Computed values

compound, space group, system, theory, remark, result
uncovered (111) face of rhodium, -, "Co atom (in C5H5Co; bonded to 5 C, and to 3 Rh of the surface) of the adsorbed product of the step Co(C5H5)(CO)* → Co(C5H5)* + CO* (earlier: CoCp(CO)2 dissociates at its bond to CO), 1.01 nm⁻² coverage", r2SCAN ΔSCF on r2SCAN+rVV10 geometries, "its lab check passed, but had no case like this; may be in another magnetic state; its calibration, in a metal, may not carry over; the product may have lower forms; less sure for a transition metal in a compound", Co 2p3/2 core-level binding energy relative to E_F (calibrated against one experimental peak) 778.30 eV
CHCNH2 adsorbate on the Co/Si-terminated CoSi2(110) facet, -, -, rev-vdW-DF2, this method missed its lab check on binding energies, harmonic free energy of adsorption at 10 Pa and 200 °C -1.49 eV; harmonic free energy of adsorption at 10 Pa and 300 °C -1.20 eV; harmonic free energy of adsorption at 10 Pa and 400 °C -0.91 eV
monoclinic HfO2, -, "W_{Hf}-O_{i}, charge +1, spin 1/2, about C1 symmetry, nucleus: O with 3 Hf at 2.03 to 2.17 Å, 2.58 Å from the atom with the most spin", PBEsol on HSE06 geometries, this charge is never the stable one, isotropic hyperfine interaction with the oxygen-17 nucleus -5.41 MHz; anisotropic ¹⁷O hyperfine coupling constant b (A∥ = a + 2b) -6.05 MHz; atomic spin population (Voronoi partitioning) 0.037 electrons
amorphous In-Ga-Zn oxide (In:Ga:Zn = 5:1:3), -, "Zn atom (bonded to 4 O; 3.87 Å from the defect) at an O vacancy (charge +2; the missing O was bonded to 1 In, 1 Ga and 1 Zn; nearest metals Ga at 1.8 Å, Zn at 2.1 Å, In at 2.4 Å, Zn at 3.3 Å and In at 3.4 Å)", LAK on r2SCAN geometries, such values missed their lab check; a learned potential made the glass, ⁶⁷Zn C_Q -18.5 MHz
cubic BP, -, "Al_{i}, q = +2, 1 unpaired spin, defect density 1e20 cm⁻³, without phonon-carrier scattering", PBEsol (partly with r2SCAN force constants) + T-matrix and Boltzmann transport, "the same calculation in r2SCAN missed its lab check on dopants that give free carriers; leaves out scattering by the defect's spin or reorientation; from a small supercell, whose images affect the defect strongly; sensitive to a small gap between the defect's levels", phononic thermal conductivity k_ph at 200 K 373 W/mK; phononic thermal conductivity k_ph at 400 K 164 W/mK; phononic thermal conductivity k_ph at 600 K 115 W/mK
"Si-N bond breaking by 2 HF (aqueous, Si3N4 cluster model Si(NHSiH3)F2-NHSiH3)", -, "3 additional explicit water molecules, 1 M preassociated etchant, associative pathway", LC-ωPBE-D3(BJ)/SMD//B3LYP-D4, "this method missed its lab check; in ωB97M-V/SMD it lies below a neighboring minimum, so is no barrier from that side", "G_rel of the 2nd TS (H transfer, 25 °C, reference: reactants at infinite separation) 16.7 kJ/mol; free energy of the H-transfer transition state TS3 relative to the isolated reactants at 25 °C 11.7 kJ/mol; free energy of the fourth transition state (forming the Si–O bond) with respect to the isolated reactants at 25 °C 21.9 kJ/mol"
amorphous In-Zn mixed oxide with a molar In-to-Zn ratio of 2:1, -, "13 non-hydroxyl O atoms (those within 4 Å of the defect) at interstitial H (charge +1; as a hydroxyl; nearest metals In at 2.7 Å, In at 2.8 Å, Zn at 2.8 Å, In at 2.9 Å and In at 3.1 Å)", DFT-r2SCAN, "not checked against measurements; a learned potential made the glass; without the cell's charged background, about 0.2 eV higher per unit of positive charge", average initial-state O 1s BE shift vs. the same atoms in the defect-free cell 0.08 eV
Zr(N(CH3)2)4 adsorbed on Al-terminated D023-ZrAl3(110), -, -, detailed balance with unit sticking on r2SCAN+rVV10//rev-vdW-DF2, the same calculation in rev-vdW-DF2 missed its lab check on binding energies, "desorption rate constant at 200 °C, log10(k/s⁻¹) -5.3; desorption rate constant at 300 °C, log10(k/s⁻¹) -0.3; desorption rate constant at 400 °C, log10(k/s⁻¹) 3.2"
α-quartz GeO2, P3121, "Al on Ge's site next to F on O's site, charge +1, spin 1/2, about C1 symmetry, nucleus: Ge with 4 O at 1.73 to 1.75 Å, 4.03 Å from the atom with the most spin", DFT-HSE06, "HSE06, which gave the structure, may spread the hole too far; the isotropic part lacks core polarization", isotropic ⁷³Ge hyperfine constant 2.76 MHz; b(⁷³Ge) (hyperfine tensor with A∥ = a + 2b) -0.09 MHz
amorphous In-Ga-Zn oxide (In:Ga:Zn = 2:3:1), -, "O atom (bonded to 3 Ga; 2.48 Å from the defect) at an O vacancy (charge 0; the missing O was bonded to 2 In and 1 Ga; nearest metals Ga at 1.5 Å, In at 2.4 Å, In at 2.5 Å, Zn at 2.9 Å and Ga at 2.9 Å)", DFT-r2SCAN, such values missed their lab check; a learned potential made the glass, ¹⁷O C_Q 6.08 MHz; asymmetry parameter of the nuclear quadrupole interaction 0.28
bare Mo(110), -, "band of the symmetric Ru-C stretch of CH2 bonded to C and Ru (one mode per cell) at the reacting site after the step Ru(dmbd)(CO)3 → Ru(dmbd)(CO)2* + CO* (dmbd = 2,3-dimethylbutadiene), 1.1 nm² cell", DFT-PBEsol, such values missed their lab check in r2SCAN+rVV10; the product may have lower forms, band position (harmonic approximation) 385 1/cm
gas-phase addition of HCHO to MoO2(acac)2 giving Mo(HCOO)(acac)2(OH), -, acac: acetylacetonate, ωB97X-D3(BJ), -, change in entropy from reactants to products at 298 K and 1 bar -149.6 J/(mol K); ΔZPVE from reactants to products 11.7 kJ/mol